## interstitial-type O defect near the boundary of non-crystalline ZrO2 on non-crystalline Al2O3, 3.2 Å inside a-ZrO2 from interface 2, coordinated by 2 O (q = +2) or 3 Zr (q = -2)
TASK results
remark: one site in one model; the glass itself may hold the carrier; its depth differs with its charge; the same calculation in HSE06 missed its lab check
transition level above valence band of amorphous ZrO2 (+2/+1): 0.72 eV

## oxygen vacancy near the a-ZrO2/a-SiO2 interface, within a-SiO2, 2.7 Å beyond interface 2, first shell of 2 Si
HISS results
remark: one site in one model; not converged with the cell's size; the same calculation in HSE06 missed its lab check
transition level above valence band of amorphous ZrO2 (+2/0): 3.57 eV